DFT results

We ran DFT (r2SCAN) on Ti3Si (I-4) and found that its DOS at the Fermi level is 0.90 per eV per atom.
We ran DFT (r2SCAN) on Ba6RhAu2 (Pnnm) and found that its DOS at the Fermi level is 0.56 per eV per atom.
We ran r2SCAN+rVV10 on Ba2ScHfSe6 (Fm-3m) and found that its DOS at the Fermi level is 0.36 per eV per atom.
We ran DFT (r2SCAN) on Sr8Au2In (C2/m) and found that its DOS at the Fermi level is 0.71 per eV per atom.
We ran DFT (r2SCAN) on BaCu6Te6Se (P2) and found that its DOS at the Fermi level is 0.027 per eV per atom.
When Li2BaMg2Si2 (R-3m) is calculated with DFT (r2SCAN), the DOS at the Fermi level is 0.058 per eV per atom.
When Cr5N6 (P63/mcm) is calculated with DFT (r2SCAN), the DOS at the Fermi level is 0.010 per eV per atom.
When La2NiRh2Si3 (Amm2) is calculated with DFT (r2SCAN), the DOS at the Fermi level is 0.45 per eV per atom.